Within DFT-r2SCAN, SnGe$_2$Se$_2$Te (space group P3m1) (remark: doubtful: it includes the strain energy of another functional's geometry) is found to have a ΔH$_f$ of -0.18 eV atom⁻¹.

Lu$_2$Zr$_2$O$_7$ pyrochlore was studied in r2SCAN+D3(BJ), where its theoretical minimum direct band gap equals 2.870 eV.

Pb3C2Ge (space group P63mc) was studied in DFT-r2SCAN, where its atomic volume equals 22.8 Å³/atom.

Within DFT-PBEsol, NbSTe (space group P63mc) (remark: doubtful: it includes the strain energy of another functional's geometry) is found to have a ΔH$_f$ of -0.79 eV atom⁻¹.

VSnS$_4$ (space group P3m1) (ISPIN = 1) was studied in DFT (LDA), where its atomic volume equals 18.9 Å³/atom.

TiRuO4 (space group P-421m) (+1% uniaxial strain along [001], other dimensions held) was studied in DFT-PBE, where its mean NN distance equals 1.949 Å, its minimum first-shell distance around Ti equals 1.944 Å and its longest Ti–neighbour distance in the first coordination sphere equals 2.040 Å.

Within GW (G0W0@PBE), PbSi$_3$C$_4$ (space group P3m1) is found to have a theoretical VBM–CBM gap of 1.31 eV.

Y$_3$Sc$_3$FeSb$_2$ (space group Amm2) was studied in DFT-r2SCAN, where its ΔH$_f$ equals -0.61 eV atom⁻¹.

Within DFT-r2SCAN, Zn$_3$CdS$_2$SeTe (space group Cm) ((001) in-plane biaxial strain of +1.5%, no out-of-plane cell relaxation) is found to have a ΔE vs. the undeformed cell of 4.253 meV per atom and an average in-plane stress (tensile positive) of 2.004 GPa.

Cu2SSe (space group P4mm) was studied in DFT (LDA), where its C13 equals 34.32 GPa, its C33 equals 70.07 GPa, its C44 equals 12.10 GPa and its Voigt-Reuss-Hill Poisson ratio ν$_{VRH}$ equals 0.340.

Within GFN1-xTB (tight binding), Al4SbAs3 (space group P-43m) (-3% uniaxial strain along [001]) is found to have a ΔE vs. the undeformed cell of 2.489 meV per atom and a uniaxial stress (tension positive) of -1.098 GPa.

LiTiAg$_2$ (space group Fm$\bar{3}$m) was studied in PET-OMAD-S (machine-learned potential), where its longitudinal acoustic velocity (polycrystalline average) equals 4.176 km s⁻¹, its isotropic aggregate V$_S$ equals 1.975 km s⁻¹ and its Debye temperature from elastic constants equals 263.5 K.